Simulation summary

* Ge2 Hf1 Si2 Ti1 in P2, monoclinic: PET-OMat-S (machine-learned potential) shear modulus (Hill average) 83.66 GPa, Young's modulus (Hill average) 204.0 GPa, highest zone-centre vibration of the computed cell 359.3 cm⁻¹, Poisson's ratio (Hill average) 0.219, longitudinal speed of sound in a polycrystal 5.639 km/s, transverse speed of sound in a polycrystal 3.382 km/s
* C7 Nb2 Ta3 Ti2 in R3m, rhombohedral: MACE-MPA-0 (machine-learned potential) shear modulus (Hill average) 202.8 GPa, Young's modulus (Hill average) 504.0 GPa, elastic constant C11 583.0 GPa, elastic constant C12 181.4 GPa, elastic constant C13 211.7 GPa, elastic constant C33 559.5 GPa